Q: What does r²SCAN+SOC give for LaSb3Se6 (P21/m)?
A: The valence spin splitting is 0.00 meV, the valence spin splitting coefficient α is 0.00 eV Å, the conduction spin splitting is 0.00 meV and the conduction spin splitting coefficient α is 0.00 eV Å.

Q: What does r²SCAN+SOC give for Cs2PoCl6 (Fm-3m)?
A: The valence spin splitting is 0.00 meV, the valence spin splitting coefficient α is 0.00 eV Å, the conduction spin splitting is 0.00 meV and the conduction spin splitting coefficient α is 0.00 eV Å.

Q: What does r²SCAN+SOC give for Cd3TeSe2 (Fdd2)?
A: The valence spin splitting is 0.00 meV and the conduction spin splitting is 0.00 meV.

Task: estimate the r²SCAN+SOC result for Fr2PtCl6 (Fm-3m).
Answer: valence spin splitting 0.00 meV, valence spin splitting coefficient α 0.00 eV Å, conduction spin splitting 0.00 meV and conduction spin splitting coefficient α 0.00 eV Å

Q: What does r²SCAN+SOC give for RbYHg2F8 (C2/m)?
A: The valence spin splitting is 0.00 meV, the valence spin splitting coefficient α is 0.00 eV Å, the conduction spin splitting is 0.00 meV and the conduction spin splitting coefficient α is 0.00 eV Å.

Q: What does r²SCAN+SOC give for Rb3Ca2PaSe6 (C2/m)?
A: The valence spin splitting is 0.00 meV, the valence spin splitting coefficient α is 0.00 eV Å, the conduction spin splitting is 0.00 meV and the conduction spin splitting coefficient α is 0.00 eV Å.

Task: estimate the r²SCAN+SOC result for Na5Li3Ti5O14 (P1).
Answer: valence spin splitting 0.00 meV and conduction spin splitting 0.00 meV

Q: What does r²SCAN+SOC give for SrLaS2F (P4/nmm)?
A: The valence spin splitting is 0.00 meV, the valence spin splitting coefficient α is 0.00 eV Å, the conduction spin splitting is 0.00 meV and the conduction spin splitting coefficient α is 0.00 eV Å.

Task: estimate the r²SCAN+SOC result for Bi2O2(C4O4) (C2/m).
Answer: valence spin splitting 0.00 meV, valence spin splitting coefficient α 0.00 eV Å, conduction spin splitting 0.00 meV and conduction spin splitting coefficient α 0.00 eV Å

Task: estimate the r²SCAN+SOC result for Cs2SrBr2Cl2 (I4/mmm).
Answer: valence spin splitting 0.00 meV, valence spin splitting coefficient α 0.00 eV Å, conduction spin splitting 0.00 meV and conduction spin splitting coefficient α 0.00 eV Å

Q: What does r²SCAN+SOC give for Ti3Pt4Bi4 (I-42m)?
A: The valence spin splitting is 16 meV, the valence spin splitting coefficient α is 0.43 eV Å and the conduction spin splitting is 0.00 meV.

Task: estimate the r²SCAN+SOC result for CsRbTl2Te2 (P-3m1).
Answer: valence spin splitting 0.00 meV, valence spin splitting coefficient α 0.00 eV Å, conduction spin splitting 0.00 meV and conduction spin splitting coefficient α 0.00 eV Å

Task: estimate the r²SCAN+SOC result for lead(II) tellurate (C2/c).
Answer: valence spin splitting 0.00 meV, valence spin splitting coefficient α 0.00 eV Å, conduction spin splitting 0.00 meV and conduction spin splitting coefficient α 0.00 eV Å

Q: What does r²SCAN+SOC give for Sr3PbS4 (Pmmm)?
A: The valence spin splitting is 0.00 meV, the valence spin splitting coefficient α is 0.00 eV Å, the conduction spin splitting is 0.00 meV and the conduction spin splitting coefficient α is 0.00 eV Å.

Task: estimate the r²SCAN+SOC result for CsNaPtP2 (Cmcm).
Answer: valence spin splitting 0.00 meV, valence spin splitting coefficient α 0.00 eV Å, conduction spin splitting 0.00 meV and conduction spin splitting coefficient α 0.00 eV Å

Q: What does r²SCAN+SOC give for Rb3KAs2O5 (Cm)?
A: The valence spin splitting is 0.00 meV and the conduction spin splitting is 18 meV.

Q: What does r²SCAN+SOC give for AlAsBr6 (C2/m)?
A: The valence spin splitting is 0.00 meV, the valence spin splitting coefficient α is 0.00 eV Å, the conduction spin splitting is 0.00 meV and the conduction spin splitting coefficient α is 0.00 eV Å.

Task: estimate the r²SCAN+SOC result for γ-lithium tetrathiophosphate.
Answer: valence spin splitting 0.00 meV and conduction spin splitting 0.00 meV

Task: estimate the r²SCAN+SOC result for NH4(HF)4F (I41/a).
Answer: valence spin splitting 0.00 meV, valence spin splitting coefficient α 0.00 eV Å, conduction spin splitting 0.00 meV and conduction spin splitting coefficient α 0.00 eV Å

Q: What does r²SCAN+SOC give for bismuth selenide bromide (P63mc)?
A: The valence spin splitting is 110 meV, the conduction spin splitting is 270 meV and the conduction spin splitting coefficient α is 2.3 eV Å.

Q: What does r²SCAN+SOC give for Cs2LiIrCl6 (P-3m1)?
A: The valence spin splitting is 0.00 meV, the valence spin splitting coefficient α is 0.00 eV Å, the conduction spin splitting is 0.00 meV and the conduction spin splitting coefficient α is 0.00 eV Å.

Q: What does r²SCAN+SOC give for C14H18MgO6 (P21/c)?
A: The valence spin splitting is 0.00 meV, the valence spin splitting coefficient α is 0.00 eV Å, the conduction spin splitting is 0.00 meV and the conduction spin splitting coefficient α is 0.00 eV Å.

Q: What does r²SCAN+SOC give for Na2BiIO6 (P21/c)?
A: The valence spin splitting is 0.00 meV, the valence spin splitting coefficient α is 0.00 eV Å, the conduction spin splitting is 0.00 meV and the conduction spin splitting coefficient α is 0.00 eV Å.

Q: What does r²SCAN+SOC give for Cs4Rb2Zn2O5 (C2/m)?
A: The valence spin splitting is 0.00 meV, the valence spin splitting coefficient α is 0.00 eV Å, the conduction spin splitting is 0.00 meV and the conduction spin splitting coefficient α is 0.00 eV Å.